Computed values

PBE0-D3(BJ)/SMD//B3LYP-D4 gives the oxidation of the Ga–P bond in the GaP cluster model Ga(OH)$_{2}$(H$_{2}$O)-PH$_{2}$ by H$_{2}$O$_{2}$ in aqueous solution (6 further explicit waters, etchant at 1 mol/L, multistep oxidation) (remark: this method missed its lab check; the change with temperature is unreliable; the metal has fewer neighbors than in many solids, so may react far more easily than its film; the metal may hold too few waters; ωB97M-V's barriers on metals are below measured ones) a log10 k (Eyring, per bond, k in s⁻¹, 80 °C, 1 M etchant) of 0.3. LC-ωPBE-D3(BJ)/SMD//B3LYP-D4 gives the aqueous SiF$_{3}$-OSi(OH)$_{3}$ + HF$_{2}$⁻ reaction (Si–O cleavage, SiO$_{2}$ cluster model) (1 further explicit water, etchant at 1 mol/L, associative path) (remark: this method missed its lab check; the change with temperature is unreliable; with so few waters the barrier may be far off) a log10 k (Eyring, per bond, k in s⁻¹, 80 °C, 1 M etchant) of 7.3. ωB97M-V/C-PCM//B3LYP-D4 predicts that the aqueous cleavage of the Si-N bond of Si(NHSiH3)2(NH2)-NH2 (a cluster model of silicon nitride) by H3PO4 with H3O⁺ (3 further explicit waters, etchant at 1 mol/L, its parts already together, associative path) (remark: this method missed its lab check; the change with temperature is unreliable; ωB97M-V's Si-N barriers are far below those from measured etch rates) has a log10 k (Eyring, per bond, k in s⁻¹, 80 °C, 1 M preassociated etchant) of 10.0 and a log10 k (Eyring, per bond, k in s⁻¹, 160 °C, 1 M preassociated etchant) of 10.7. LC-ωPBE-D3(BJ)/SMD//B3LYP-D4 gives the aqueous cleavage of the Si-H bond of Si(SiH3)3-H (a cluster model of silicon) by F⁻ (no further explicit waters, etchant at 1 mol/L, associative path) (remark: this method missed its lab check; the change with temperature is unreliable; rough, as its top isn't a saddle; with so few waters the barrier may be far off) a log10 k (Eyring, per bond, k in s⁻¹, 80 °C, 1 M etchant) of -1.1. PBE0-D3(BJ)/SMD//B3LYP-D4 gives Si-N bond breaking in silicon nitride (modeled by the cluster SiH(OH)$_{2}$-NHSiH$_{3}$) by an aqueous F⁻/NH$_{4}$⁺ etchant (3 further explicit waters, etchant at 1 mol/L, its parts already together, associative path) (remark: this method missed its lab check; the change with temperature is unreliable; ωB97M-V's Si-N barriers are far below those from measured etch rates) a log10 k (Eyring, per bond, k in s⁻¹, 80 °C, 1 M preassociated etchant) of 3.7. LC-ωPBE-D3(BJ)/SMD//B3LYP-D4 gives the oxidation in water of the germanium–hydrogen bond of Ge(GeH$_{3}$)(OH)$_{2}$-H, a cluster representing germanium, by H$_{2}$O$_{2}$ (3 further explicit waters, etchant at 1 mol/L, multistep oxidation) (remark: this method missed its lab check; the change with temperature is unreliable; ωB97M-V's barriers for Ge and SiGe are far above those from measured etch rates) a log10 k (Eyring, per bond, k in s⁻¹, 80 °C, 1 M etchant) of -13.6. r²SCAN-D4/SMD//B3LYP-D4 gives water attack on the Si-O bond of Si(C$_{6}$H$_{5}$)(OH)$_{2}$-OSiH$_{3}$ that cleaves it with H$_{3}$PO$_{4}$ assistance, in aqueous solution (cluster model of a low-k dielectric or silane monolayer) (3 further explicit waters, etchant at 1 mol/L, associative path) (remark: this method missed its lab check; the change with temperature is unreliable) a log10 k (Eyring, per bond, k in s⁻¹, 80 °C, 1 M etchant) of 0.0 and a log10 k (Eyring, per bond, k in s⁻¹, 160 °C, 1 M etchant) of 0.2. LC-ωPBE-D3(BJ)/SMD//B3LYP-D4 predicts that the aqueous cleavage of the In-O bond of InCl2(H2O)-OIn(OH)2(H2O) (a cluster model of In2O3) by acid hydrolysis with H3O⁺ (3 further explicit waters, etchant at 1 mol/L, hydrolysis) (remark: this method missed its lab check; the change with temperature is unreliable; the metal has fewer neighbors than in many solids, so may react far more easily than its film; the metal may hold too few waters; ωB97M-V's barriers on metals are below measured ones; forms with a further bridge, which can be much lower, were left out) has a log10 k (Eyring, per bond, k in s⁻¹, 80 °C, 1 M etchant) of 7.2 and a log10 k (Eyring, per bond, k in s⁻¹, 160 °C, 1 M etchant) of 8.1. ωB97M-V/C-PCM//B3LYP-D4 predicts that the aqueous Cd(OH)(H$_{2}$O)$_{2}$-SeH + OH⁻ reaction (Cd–Se cleavage, CdSe cluster model) (3 further explicit waters, etchant at 1 mol/L, hydrolysis) (remark: this method missed its lab check; the change with temperature is unreliable; the metal has fewer neighbors than in many solids, so may react far more easily than its film; the metal may hold too few waters; ωB97M-V's barriers on metals are below measured ones) has a log10 k (Eyring, per bond, k in s⁻¹, 80 °C, 1 M etchant) of 2.3. LC-ωPBE-D3(BJ)/SMD//B3LYP-D4 gives the wet-chemical oxidation of the Ge-Ge bond in a GeH$_{2}$(GeH$_{3}$)-GeH$_{3}$ cluster representing germanium by aqueous HO$_{2}$⁻ (6 further explicit waters, etchant at 1 mol/L, one-step oxidation) (remark: this method missed its lab check; the change with temperature is unreliable; ωB97M-V's barriers for Ge and SiGe are far above those from measured etch rates) a log10 k (Eyring, per bond, k in s⁻¹, 80 °C, 1 M etchant) of -11.2. ωB97M-V/C-PCM//B3LYP-D4 predicts that the aqueous cleavage of the Si-C bond of SiF3-CH2NH2 (a cluster model of a low-k film, as made or after a plasma) by HF2⁻ (3 further explicit waters, etchant at 1 mol/L, associative path) (remark: this method missed its lab check; the change with temperature is unreliable) has a log10 k (Eyring, per bond, k in s⁻¹, 80 °C, 1 M etchant) of -5.2. ωB97M-V/C-PCM//B3LYP-D4 predicts that the aqueous cleavage of the Si-C bond of Si(OH)3-CF3 (a cluster model of a low-k film, as made or after a plasma) by acid hydrolysis with H3O⁺ (3 further explicit waters, etchant at 1 mol/L, associative path) (remark: this method missed its lab check; the change with temperature is unreliable; probably too high, as the hydronium must stay beside the bond) has a log10 k (Eyring, per bond, k in s⁻¹, 80 °C, 1 M etchant) of -14.0 and a log10 k (Eyring, per bond, k in s⁻¹, 160 °C, 1 M etchant) of -11.2. LC-ωPBE-D3(BJ)/SMD//B3LYP-D4 gives the cleavage of the In–O bond by H$_{3}$PO$_{4}$ in water for the InCl$_{2}$(H$_{2}$O)-OIn(OH)$_{2}$(H$_{2}$O) cluster model of In$_{2}$O$_{3}$ (3 further explicit waters, etchant at 1 mol/L, a path on which the metal first binds the new group) (remark: this method missed its lab check; the change with temperature is unreliable; the metal has fewer neighbors than in many solids, so may react far more easily than its film; the metal may hold too few waters; ωB97M-V's barriers on metals are below measured ones; forms with a further bridge, which can be much lower, were left out) a log10 k (Eyring, per bond, k in s⁻¹, 80 °C, 1 M etchant) of 7.9 and a log10 k (Eyring, per bond, k in s⁻¹, 160 °C, 1 M etchant) of 8.7. ωB97M-V/C-PCM//B3LYP-D4 gives the oxidation of the Zn–S bond in the ZnS cluster model Zn(OH)(H$_{2}$O)$_{2}$-SH by H$_{2}$O$_{2}$ in aqueous solution (3 further explicit waters, etchant at 1 mol/L, multistep oxidation) (remark: this method missed its lab check; the change with temperature is unreliable; probably too high, as this functional overestimates saddles with a long O-O bond; the metal has fewer neighbors than in many solids, so may react far more easily than its film; the metal may hold too few waters; ωB97M-V's barriers on metals are below measured ones) a log10 k (Eyring, per bond, k in s⁻¹, 80 °C, 1 M etchant) of -6.8. LC-ωPBE-D3(BJ)/SMD//B3LYP-D4 predicts that the aqueous cleavage of the Si-Si bond of Si(OH)3-SiH2CH3 (a cluster model of carbon-doped silicon) by F⁻ (3 further explicit waters, etchant at 1 mol/L, associative path) (remark: this method missed its lab check; the change with temperature is unreliable) has a log10 k (Eyring, per bond, k in s⁻¹, 80 °C, 1 M etchant) of -3.5. ωB97M-V/C-PCM//B3LYP-D4 gives the cleavage of the Al–P bond by H3PO4 in water for the AlCl2(H2O)-PH2 cluster model of AlP (extra explicit waters: 3, etchant: 1 M, path: new group binds to the metal first) (remark: this method missed its lab check; the change with temperature is unreliable; the vibrations don't confirm a saddle; the metal has fewer neighbors than in many solids, so may react far more easily than its film; the metal may hold too few waters; ωB97M-V's barriers on metals are below measured ones) a log10 k (Eyring, per bond, k in s⁻¹, 80 °C, 1 M etchant) of 5.6 and a log10 k (Eyring, per bond, k in s⁻¹, 160 °C, 1 M etchant) of 6.9. ωB97M-V/C-PCM//B3LYP-D4 predicts that aqueous HF$_{2}$⁻ etching of the Si–Si bond in Si(OH)$_{3}$-SiH$_{2}$BH$_{3}$⁻, a cluster model of B-doped Si (3 further explicit waters, etchant at 1 mol/L, associative path) (remark: this method missed its lab check; the change with temperature is unreliable; continuum solvation is poor at so high a charge) has a log10 k (Eyring, per bond, k in s⁻¹, 80 °C, 1 M etchant) of -6.9. LC-ωPBE-D3(BJ)/SMD//B3LYP-D4 predicts that the aqueous cleavage of the Si-H bond of Si-H at a corner of a ten-atom cage cut from silicon and capped with H, as on a (111) face (a cluster model of silicon) by F⁻ with NH4⁺ (3 further explicit waters, etchant at 1 mol/L, its parts already together, associative path) (remark: this method missed its lab check; the change with temperature is unreliable) has a log10 k (Eyring, per bond, k in s⁻¹, 80 °C, 1 M preassociated etchant) of -9.3. LC-ωPBE-D3(BJ)/SMD//B3LYP-D4 gives the cleavage of the Mo–O bond by H$_{2}$SO$_{4}$ in water for the MoO$_{2}$(OH)-OMoO$_{2}$OH cluster model of MoO$_{3}$ (3 further explicit waters, etchant at 1 mol/L, its parts already together, a path on which the metal first binds the new group) (remark: this method missed its lab check; the metal has fewer neighbors than in many solids, so may react far more easily than its film; the metal may hold too few waters; ωB97M-V's barriers on metals are below measured ones; forms with a further bridge, which can be much lower, were left out) a log10 k (Eyring, per bond, k in s⁻¹, 25 °C, 1 M preassociated etchant) of 5.5. r²SCAN-D4/SMD//B3LYP-D4 predicts that the aqueous cleavage of the Ge-Ge bond of GeH2-Ge on an edge of a ten-atom cage cut from germanium and capped with H, as on a (100) face (a cluster model of germanium) by HF2⁻ (3 further explicit waters, etchant at 1 mol/L, direct path with no adduct) (remark: this method missed its lab check; the change with temperature is unreliable; rough, as its top isn't a saddle; ωB97M-V's barriers for Ge and SiGe are far above those from measured etch rates) has a log10 k (Eyring, per bond, k in s⁻¹, 80 °C, 1 M etchant) of -9.1. ωB97M-V/C-PCM//B3LYP-D4 predicts that the Si-Si cleavage reaction between F⁻(aq) and the Si(OH)$_{3}$-SiH(SiH$_{3}$)$_{2}$ cluster model of silicon (3 further explicit waters, etchant at 1 mol/L, associative path) (remark: this method missed its lab check; the change with temperature is unreliable) has a log10 k (Eyring, per bond, k in s⁻¹, 80 °C, 1 M etchant) of 5.9. LC-ωPBE-D3(BJ)/SMD//B3LYP-D4 predicts that the aqueous cleavage of the Ge-Si bond of Ge(OH)2-Si on an edge of a ten-atom cage cut from silicon and capped with H, as on a (100) face, with Si elsewhere (a cluster model of SiGe) by OH⁻ (3 further explicit waters, etchant at 1 mol/L, associative path) (remark: this method missed its lab check; the change with temperature is unreliable; ωB97M-V's barriers for Ge and SiGe are far above those from measured etch rates) has a log10 k (Eyring, per bond, k in s⁻¹, 80 °C, 1 M etchant) of -1.1. LC-ωPBE-D3(BJ)/SMD//B3LYP-D4 predicts that the cleavage of the Si–N bond of the silicon nitride cluster model Si(OH)$_{3}$-NHSiH$_{3}$ by H$_{3}$PO$_{4}$ in aqueous solution (4 further explicit waters, etchant at 1 mol/L, associative path) (remark: this method missed its lab check; the change with temperature is unreliable; ωB97M-V's Si-N barriers are far below those from measured etch rates) has a log10 k (Eyring, per bond, k in s⁻¹, 80 °C, 1 M etchant) of 5.2 and a log10 k (Eyring, per bond, k in s⁻¹, 160 °C, 1 M etchant) of 4.8. LC-ωPBE-D3(BJ)/SMD//B3LYP-D4 gives HF$_{2}$⁻-induced rupture of the Ge–F bond of Ge(OH)$_{3}$-F in aqueous media (3 further explicit waters, etchant at 1 mol/L, associative path) (remark: this method missed its lab check; the change with temperature is unreliable) a log10 k (Eyring, per bond, k in s⁻¹, 80 °C, 1 M etchant) of 7.6. LC-ωPBE-D3(BJ)/SMD//B3LYP-D4 predicts that Si–N bond scission in SiF$_{3}$-N(CH$_{3}$)SiH$_{3}$, a molecular model of SiCN, via acidic hydrolysis with H$_{3}$O⁺ in water (3 further explicit waters, etchant at 1 mol/L, associative path) (remark: this method missed its lab check; the change with temperature is unreliable; ωB97M-V's Si-N barriers are far below those from measured etch rates) has a log10 k (Eyring, per bond, k in s⁻¹, 80 °C, 1 M etchant) of 2.3 and a log10 k (Eyring, per bond, k in s⁻¹, 160 °C, 1 M etchant) of 2.3. r²SCAN-D4/SMD//B3LYP-D4 predicts that the splitting of Ge(OH)F$_{2}$-OGe(OH)$_{3}$ (GeO$_{2}$ model cluster) at the Ge–O bond by H$_{2}$O$_{2}$ (its O–O bond remaining unbroken) under aqueous conditions (3 further explicit waters, etchant at 1 mol/L, associative path) (remark: this method missed its lab check; another of the molecules may react from a side branch more easily) has a log10 k (Eyring, per bond, k in s⁻¹, 25 °C, 1 M etchant) of 8.5. PBE0-D3(BJ)/SMD//B3LYP-D4 predicts that the Si-Si cleavage reaction between F⁻(aq) and the SiF$_{3}$-SiH(SiH$_{3}$)$_{2}$ cluster model of silicon (3 further explicit waters, etchant at 1 mol/L, associative path) (remark: this method missed its lab check; the change with temperature is unreliable) has a log10 k (Eyring, per bond, k in s⁻¹, 80 °C, 1 M etchant) of 4.0. PBE0-D3(BJ)/SMD//B3LYP-D4 gives the cleavage of the Mo–O bond by HF in water for the MoO$_{2}$(OH)-OMoO$_{2}$OH cluster model of MoO$_{3}$ (3 further explicit waters, etchant at 1 mol/L, a path on which the metal first binds the new group) (remark: this method missed its lab check; the change with temperature is unreliable; the metal has fewer neighbors than in many solids, so may react far more easily than its film; the metal may hold too few waters; ωB97M-V's barriers on metals are below measured ones; forms with a further bridge, which can be much lower, were left out) a log10 k (Eyring, per bond, k in s⁻¹, 80 °C, 1 M etchant) of 5.4. PBE0-D3(BJ)/SMD//B3LYP-D4 predicts that the cleavage of the Si–O bond by H$_{3}$PO$_{4}$ in water for the Si(OSiH$_{3}$)F$_{2}$-OSiH$_{3}$ cluster model of SiO$_{2}$ (4 further explicit waters, etchant at 1 mol/L, associative path) (remark: this method missed its lab check; the change with temperature is unreliable) has a log10 k (Eyring, per bond, k in s⁻¹, 80 °C, 1 M etchant) of 2.8 and a log10 k (Eyring, per bond, k in s⁻¹, 160 °C, 1 M etchant) of 2.7. PBE0-D3(BJ)/SMD//B3LYP-D4 gives Sn–O bond scission in Sn(OH)$_{3}$-OSn(OH)$_{3}$, a molecular model of SnO$_{2}$, via acidic hydrolysis with H$_{3}$O⁺ in water (4 further explicit waters, etchant at 1 mol/L, hydrolysis) (remark: this method missed its lab check; the metal has fewer neighbors than in many solids, so may react far more easily than its film; the metal may hold too few waters; ωB97M-V's barriers on metals are below measured ones; forms with a further bridge, which can be much lower, were left out) a log10 k (Eyring, per bond, k in s⁻¹, 25 °C, 1 M etchant) of 5.3. ωB97M-V/C-PCM//B3LYP-D4 predicts that hydrolysis of the Al–O bond in the Al$_{2}$O$_{3}$ cluster model Al(OH)F(H$_{2}$O)-OAl(OH)$_{2}$(H$_{2}$O) by H2O in aqueous solution (3 further explicit waters, in pure water, hydrolysis) (remark: this method missed its lab check; the change with temperature is unreliable; the metal has fewer neighbors than in many solids, so may react far more easily than its film; the metal may hold too few waters; ωB97M-V's barriers on metals are below measured ones; forms with a further bridge, which can be much lower, were left out) has a log10 of the Eyring rate constant per bond (s⁻¹) in pure water at 80 °C of 5.4 and a log10 of the Eyring rate constant per bond (s⁻¹) in pure water at 160 °C of 6.7. r²SCAN-D4/SMD//B3LYP-D4 predicts that the aqueous cleavage of the Si-O bond of Si(CH3)2(OH)-OH (a cluster model of a low-k organosilicate) by OH⁻ (3 further explicit waters, etchant at 1 mol/L, associative path) (remark: this method missed its lab check; the change with temperature is unreliable) has a log10 k (Eyring, per bond, k in s⁻¹, 80 °C, 1 M etchant) of 2.2.